Calculated properties

Pb4HgSe5 (I4/mmm) | DFT-r2SCAN | formation energy -0.55 eV atom⁻¹
Nb$_2$PtLi$_3$ (Pmm2) | OFR2 (remark: doubtful: it includes the strain energy of another functional's geometry) | formation energy 0.14 eV atom⁻¹
CaLaAuGa (F$\bar{4}$3m) | DFT-PBEsol | formation energy -0.65 eV atom⁻¹
CoPt3GeSi3 (Pm) | PET-OMat-S (machine-learned potential) | formation energy -0.57 eV atom⁻¹
ordered Zr$_{0.5}$Ti$_{0.25}$Hf$_{0.25}$S$_2$ (P$\bar{3}$m1) | DFT-HSE06 (remark: doubtful: it includes the strain energy of another functional's geometry) | formation energy -1.63 eV atom⁻¹
Cu4S (P-421c) | DFT-r2SCAN (remark: doubtful) | formation energy 0.13 eV atom⁻¹
Pt$_3$Fe$_2$Co (Pmm2) | DFT-PBEsol | formation energy -0.08 eV atom⁻¹
SrAl2ZrO6 (P4/mmm) | DFT-PBEsol | formation energy -3.07 eV atom⁻¹
Cs$_2$Cu$_2$ZrTe$_4$ (C222) | SCAN (remark: doubtful: it includes the strain energy of another functional's geometry) | formation energy -0.87 eV atom⁻¹
Ge$_3$SeS$_5$ (R3) | RPA@r²SCAN | formation energy -0.33 eV atom⁻¹
Zr$_2$TiCN$_2$ (P3m1) | BLYP (remark: doubtful: it includes the strain energy of another functional's geometry) | formation energy -1.60 eV atom⁻¹
ZrNbF$_6$ (Fm$\bar{3}$m) | DFT-r2SCAN (remark: doubtful: a missing or small moment may come from starting with too little spin, or none) | formation energy -3.22 eV atom⁻¹
BeTiIrGa (F$\bar{4}$3m) | DFT-HSE06 | formation energy -0.64 eV atom⁻¹
YLu2TaO7 (Cmcm) | MACE-MPA-0 (machine-learned potential) | formation energy -3.63 eV atom⁻¹
C$_5$H$_{12}$S$_4$ (I$\bar{4}$) | rVV10 | formation energy -0.15 eV atom⁻¹
CdSc2SiO6 (R3) | DFT-r2SCAN | formation energy -2.97 eV atom⁻¹